r2SCAN molecular dynamics predicts that one impact of a neutral 25 eV Ar atom on Si(111), with one Cl on each top Si atom (incident along the normal, aimed at a point 0.1 Å from the highest Si atom, on a line that passes 0.10 Å from Cl 2.1 Å above the top and 0.10 Å from Si at the top, slab at 0 K, depths below the host's highest atom, negative above it) (remark: one trajectory, not a mean) has a depth of the incident particle at 68.8 fs of -3.80 Å, a depth of the incident particle at 97.2 fs of -4.33 Å and a depth of the incident particle at 128.1 fs of -4.90 Å.

r2SCAN molecular dynamics predicts that one impact of a neutral 15 eV Ar atom on initially clean W(110) carrying 14.2 O per square nanometre (incident along the normal, on a line that passes 1.43 Å from O 1.2 Å above the top and 1.75 Å from O 1.2 Å above the top, slab at 0 K, depths below the host's highest atom, negative above it) (remark: one trajectory, not a mean) has a depth of the incident particle at 1.3 fs of -4.23 Å, a depth of the incident particle at 8.9 fs of -3.58 Å, a depth of the incident particle at 16.6 fs of -2.94 Å, a depth of the incident particle at 26.2 fs of -2.24 Å, a depth of the incident particle at 43.8 fs of -1.62 Å and a depth of the incident particle at 45.7 fs of -1.62 Å.

r2SCAN molecular dynamics predicts that one impact of a neutral 50 eV Ar atom on (100)-oriented Si₀.₅Ge₀.₅ (2×1 surface reconstruction, termination of 1 Cl/dimer atom) (incident at 75° from the normal, on a line that passes 1.85 Å from Cl 1.9 Å above the top and 1.08 Å from Cl 2.0 Å above the top, slab at 0 K, depths below the host's highest atom, negative above it) (remark: one trajectory, not a mean) has a depth of the incident particle at 25.9 fs of -4.37 Å, a depth of the incident particle at 30.1 fs of -4.21 Å, a depth of the incident particle at 68.2 fs of -2.99 Å, a depth of the incident particle at 84.8 fs of -2.86 Å, a depth of the incident particle at 104 fs of -3.16 Å and a depth of the incident particle at 140.4 fs of -4.22 Å.